We ran r2SCAN+rVV10 on the neutral point defect F$_\text{i}$ in glaserite-type K$_3$NaMo$_2$O$_8$ (P$\bar{3}$m1, #164) (simulation box of 42 atoms) (remark: doubtful) and found that its theoretical widest gap near the Fermi level is 2.691 eV.
We ran HSE12 on the neutral point defect P$_\text{Cr}$ in CrPO$_5$ (Cc, #9) (simulation box of 28 atoms) and found that its theoretical widest gap near the Fermi level is 3.449 eV, its theoretical gap between filled and empty levels is 3.449 eV, its net spin moment of the cell is 3 μB and its largest spin moment on one atom is 1.138 μB.
When Sr substituting for In in zinc-blende InP (F-43m) (1 in 16) is calculated with hybrid DFT (HSE06), the theoretical widest gap near the Fermi level is 1.307 eV and the theoretical gap between filled and empty levels is 0.000 eV. Experiment gives undoped InP (sphalerite, F-43m) a band gap of 1.35 eV (at Γ).
When the point defect Bi$_\text{As}$ in Ag$_3$AsS$_4$ (Pmn2$_1$, #31) (Bi doping level: 25%) is calculated with HISS+SOC, the theoretical widest gap near the Fermi level is 1.466 eV and the theoretical gap between filled and empty levels is 1.466 eV.
We ran PBE0 on the neutral point defect Mg$_\text{Y}$ (6-fold site) in MgY$_2$O$_4$ (Imma, #74) (simulation box of 28 atoms) and found that its theoretical widest gap near the Fermi level is 5.106 eV, its theoretical gap between filled and empty levels is 0.000 eV, its net spin moment of the cell is 1 μB and its largest spin moment on one atom is 0.109 μB.
We ran DD-r2SCANH on the neutral point defect V$_\text{O}$ (2-fold site) in K$_2$WO$_3$S (C2/m, #12) (simulation box of 28 atoms) and found that its theoretical widest gap near the Fermi level is 4.616 eV and its theoretical gap between filled and empty levels is 4.616 eV.
We ran DFT-PBEsol on the point defect Br$_\text{S}$ (site 3 of 5) in Zn$_6$S$_5$Se (Cm, #8) (sublattice concentration 1/15) and found that its theoretical widest gap near the Fermi level is 1.266 eV and its theoretical gap between filled and empty levels is 0.000 eV.
When ZnIrF$_6$ (R$\bar{3}$, #148) is calculated with hybrid DFT (HSE06), the theoretical widest gap near the Fermi level is 2.098 eV, the theoretical gap between filled and empty levels is 2.059 eV and the largest spin moment on one atom is 0.793 μB.